Calculations on SrZn2Al5 (Immm) with DFT (r2SCAN) yield a density of states N(E) averaged over approximately EF ± 0.2 eV of 0.228 states/eV per atom.
Calculations on LaNiGe2 (Cmcm) with DFT (r2SCAN) yield a density of states N(E) averaged over approximately EF ± 0.2 eV of 0.436 states/eV per atom.
Calculations on the (001) surface of MgScPt (Pnma) (4.1 Å film) with v2-sregTM (remark: doubtful) yield a density of states N(E) averaged over approximately EF ± 0.2 eV of 0.556 states/eV per atom.
With hybrid DFT (HSE06), we obtain for Sr2Pt4Si3 (I-4m2) a density of states N(E) averaged over approximately EF ± 0.2 eV of 0.445 states/eV per atom.
With EV93, we obtain for a (10-10)-oriented slab of Sr2RhGa6 (~10 Å thick, indexed on the ordered crystal's axes) a density of states N(E) averaged over approximately EF ± 0.2 eV of 0.467 states/eV per atom.
With PBEsol+SOC, we obtain for ScTaGa(100) (P4/nmm) (9.7 Å slab) a density of states N(E) averaged over approximately EF ± 0.2 eV of 0.906 states/eV per atom.
With DFT-PBEsol, we obtain for Sc5PtIn4(110) (P4/mmm) (9.2 Å slab) a density of states N(E) averaged over approximately EF ± 0.2 eV of 0.792 states/eV per atom.
With WC, we obtain for Co2Ni3(110) (I4/mmm) (6.9 Å slab) a density of states N(E) averaged over approximately EF ± 0.2 eV of 1.235 states/eV per atom, a near-EF spin polarization of -74.11 % and a highest spin magnetic moment among all atomic sites of 1.858 Bohr magnetons.
With HSE12s+SOC, we obtain for the (11-20) surface of LuPtP (P-6m2) (8.1 Å film) a density of states N(E) averaged over approximately EF ± 0.2 eV of 0.246 states/eV per atom.
Calculations on a (110)-oriented slab of MgCo3Al2 (thickness ≈ 8 Å, Ga substituted for the outermost Al) with DFT-PBEsol yield a density of states N(E) averaged over approximately EF ± 0.2 eV of 1.144 states/eV per atom, a near-EF spin polarization of -65.48 % and a highest spin magnetic moment among all atomic sites of 0.872 Bohr magnetons.
With DFT-PBEsol, we obtain for V5Cr4Zn(110) (P4/mmm) (8.2 Å slab) a density of states N(E) averaged over approximately EF ± 0.2 eV of 1.016 states/eV per atom.
Calculations on MnFe3PtNi3(110) (P4mm) (3.7 Å slab) with DFT (r2SCAN) yield a density of states N(E) averaged over approximately EF ± 0.2 eV of 0.748 states/eV per atom and a highest spin magnetic moment among all atomic sites of 4.165 Bohr magnetons.
Calculations on La4Ag3Cu(110) (P4/mmm) (7.8 Å slab) with hybrid DFT (HSE06) yield a density of states N(E) averaged over approximately EF ± 0.2 eV of 0.808 states/eV per atom.
With BEEF-vdW, we obtain for NiFe2Se4 (C2/m) a density of states N(E) averaged over approximately EF ± 0.2 eV of 0.836 states/eV per atom, a near-EF spin polarization of -18.85 % and a highest spin magnetic moment among all atomic sites of 2.318 Bohr magnetons.
Calculations on Fe2Pd6Ag(001) (C2/m) (7.6 Å slab) with hybrid DFT (HSE06) yield a density of states N(E) averaged over approximately EF ± 0.2 eV of 0.366 states/eV per atom, a near-EF spin polarization of -39.79 % and a highest spin magnetic moment among all atomic sites of 3.689 Bohr magnetons.
With hybrid DFT (HSE06), we obtain for the (110) surface of W (Pm-3n) (11.6 Å film) a density of states N(E) averaged over approximately EF ± 0.2 eV of 0.651 states/eV per atom.
With hybrid DFT (HSE06), we obtain for Mg4PdAl(100) (I422) (13.4 Å slab) a density of states N(E) averaged over approximately EF ± 0.2 eV of 0.366 states/eV per atom.
Calculations on Y4RuNi3(110) (P4/mmm) (7.1 Å slab) with SOGGA yield a density of states N(E) averaged over approximately EF ± 0.2 eV of 0.879 states/eV per atom.
With DFT (r2SCAN), we obtain for NbPtSi(001) (Pnma) (11.0 Å slab) a density of states N(E) averaged over approximately EF ± 0.2 eV of 0.614 states/eV per atom.
Calculations on the (11-20) surface of V3Mo2 (R-3m) (4.2 Å film) with DFT (LDA) yield a density of states N(E) averaged over approximately EF ± 0.2 eV of 1.605 states/eV per atom.
Calculations on NiAu5(100) (C2/m) (17.5 Å slab) with DFT-PBEsol yield a density of states N(E) averaged over approximately EF ± 0.2 eV of 0.545 states/eV per atom.
Calculations on MnRu3 (Pmmn) with DFT (r2SCAN) yield a density of states N(E) averaged over approximately EF ± 0.2 eV of 0.891 states/eV per atom.
Calculations on Ti2WAl (Fm-3m) with HSE12 yield a density of states N(E) averaged over approximately EF ± 0.2 eV of 0.491 states/eV per atom and an average band velocity magnitude at EF of 4.077 10⁵ m/s.
Calculations on SrAuBi (F-43m) with DFT (r2SCAN) yield a density of states N(E) averaged over approximately EF ± 0.2 eV of 0.099 states/eV per atom.
Calculations on Mg2Y3In(11-20) (P-3m1) (10.6 Å slab) with optB86b-vdW yield a density of states N(E) averaged over approximately EF ± 0.2 eV of 1.182 states/eV per atom.
With DFT-PBEsol, we obtain for Ta2WMo2(010) (Fmm2) (6.8 Å slab) a density of states N(E) averaged over approximately EF ± 0.2 eV of 1.003 states/eV per atom.
With rev-vdW-DF2, we obtain for Y2Au2Bi(100) (P4/mbm) (3.9 Å slab) a density of states N(E) averaged over approximately EF ± 0.2 eV of 0.623 states/eV per atom.
Calculations on Fe5Pt4Pd (P4/mmm) with hybrid DFT (HSE06) yield a density of states N(E) averaged over approximately EF ± 0.2 eV of 0.410 states/eV per atom, a near-EF spin polarization of -49.64 % and a highest spin magnetic moment among all atomic sites of 3.443 Bohr magnetons.
Calculations on a freestanding sheet of PuOI (P4/nmm) (1L) with DFT (LDA) (remark: doubtful) yield a density of states N(E) averaged over approximately EF ± 0.2 eV of 2.078 states/eV per atom and a near-EF spin polarization of 100 %.
Calculations on ScGe2(001) (Cmcm) (9.4 Å slab) with DFT-PBEsol yield a density of states N(E) averaged over approximately EF ± 0.2 eV of 0.472 states/eV per atom.
Calculations on ScCr2Te4(001) (C2/m) (6.1 Å slab) with PBEsol+SOC yield a density of states N(E) averaged over approximately EF ± 0.2 eV of 0.861 states/eV per atom, a highest spin magnetic moment among all atomic sites of 0.922 Bohr magnetons and a maximum absolute m_orb over all atomic sites of 0.006 Bohr magnetons.
Calculations on LaNb2O6(110) (C2/m) (11.0 Å slab) with hybrid DFT (HSE06) yield a density of states N(E) averaged over approximately EF ± 0.2 eV of 0.187 states/eV per atom.